Crystal; Space group; Theory; ρ_calc [g cm⁻³]; E_compound − E_competing phases [meV atom⁻¹]; measured
rhombohedral Fe₂MnO₄; R3̄m; r²SCAN+U+rVV10; 4.56; 135; Fe2MnO4 (spinel, Fd-3m): density = 5 g/cm³ (X-ray density)